When electrons in defect chalcopyrite ZnGa2Te4 (I-4) is calculated with r2SCAN+SOC, the Seebeck coefficient at 900 K (doping 1e+18 per cm³) is -640 μV/K, the Seebeck coefficient at 900 K (doping 1e+19 per cm³) is -448 μV/K, the Seebeck coefficient at 900 K (doping 1e+20 per cm³) is -260 μV/K and the Seebeck coefficient at 900 K (doping 1e+21 per cm³) is -113 μV/K.
We ran HSE06+SOC on electrons in triclinic Sb₃SeS₃ (P1̄, triclinic) and found that its Seebeck coefficient at 900 K (doping 1e+18 per cm³) is -4 μV/K, its Seebeck coefficient at 900 K (doping 1e+19 per cm³) is -4 μV/K, its Seebeck coefficient at 900 K (doping 1e+20 per cm³) is -4 μV/K and its Seebeck coefficient at 900 K (doping 1e+21 per cm³) is 1 μV/K.
When holes in Bi(CO3)F (P-62m) is calculated with r2SCAN+SOC, the Seebeck coefficient at 900 K (doping 1e+18 per cm³) is 847 μV/K, the Seebeck coefficient at 900 K (doping 1e+19 per cm³) is 649 μV/K, the Seebeck coefficient at 900 K (doping 1e+20 per cm³) is 450 μV/K and the Seebeck coefficient at 900 K (doping 1e+21 per cm³) is 250 μV/K.
When electrons in tetragonal copper magnesium aluminum selenide (CuMg₂AlSe₄) (I4̄2m, tetragonal) is calculated with r2SCAN+SOC, the Seebeck coefficient at 900 K (doping 1e+18 per cm³) is -427 μV/K, the Seebeck coefficient at 900 K (doping 1e+19 per cm³) is -236 μV/K and the Seebeck coefficient at 900 K (doping 1e+20 per cm³) is -92 μV/K.
We ran HSE06+SOC on electrons in monoclinic magnesium beryllium selenide (MgBeSe₂) (Cm, monoclinic) and found that its Seebeck coefficient at 900 K (doping 1e+18 per cm³) is -637 μV/K, its Seebeck coefficient at 900 K (doping 1e+19 per cm³) is -439 μV/K, its Seebeck coefficient at 900 K (doping 1e+20 per cm³) is -246 μV/K and its Seebeck coefficient at 900 K (doping 1e+21 per cm³) is -86 μV/K.
When electrons in trigonal Ba₃CaGe₂O₆ (P3̄m1, trigonal) is calculated with r2SCAN+SOC, the Seebeck coefficient at 900 K (doping 1e+18 per cm³) is -762 μV/K, the Seebeck coefficient at 900 K (doping 1e+19 per cm³) is -564 μV/K, the Seebeck coefficient at 900 K (doping 1e+20 per cm³) is -367 μV/K and the Seebeck coefficient at 900 K (doping 1e+21 per cm³) is -178 μV/K.
When electrons in tetragonal LiGeBO₄ (I4̄, tetragonal) is calculated with HSE06+SOC, the Seebeck coefficient at 900 K (doping 1e+18 per cm³) is -567 μV/K, the Seebeck coefficient at 900 K (doping 1e+19 per cm³) is -370 μV/K and the Seebeck coefficient at 900 K (doping 1e+20 per cm³) is -184 μV/K.
We ran HSE06+SOC on electrons in orthorhombic CN (Pnnm, orthorhombic) and found that its Seebeck coefficient at 900 K (doping 1e+18 per cm³) is -743 μV/K, its Seebeck coefficient at 900 K (doping 1e+19 per cm³) is -545 μV/K, its Seebeck coefficient at 900 K (doping 1e+20 per cm³) is -348 μV/K and its Seebeck coefficient at 900 K (doping 1e+21 per cm³) is -158 μV/K.